SnPbCs₂I₆ (P4/m, #83) / GGA-PBE / electron effective mass m* 0.13 mₑ
HfMg₄SiO₈ (C2/m, #12), pressurized to 16 GPa / HSE06@PBE / computed electronic band gap 5.48 eV
Mo₂RuSi₆ (P3̄m1, #164) / r²SCAN / unit-cell parameter a 3.660 angstrom / unit cell dimension c 11.88 angstrom / volumetric mass density 5.563 g/cm³ / mean nearest-neighbor separation 2.458 angstrom / shortest Ru nearest-neighbour distance 2.431 angstrom / d_max from Ru to its first coordination shell 2.438 angstrom
NiPtMn₂ (P4/mmm, #123) / RPBE (remark: not the ground state; doubtful: it relaxed to a cell whose proportions differ from the given one's by over 8%) / magnetic moment per atom 2.26 Bohr magnetons per atom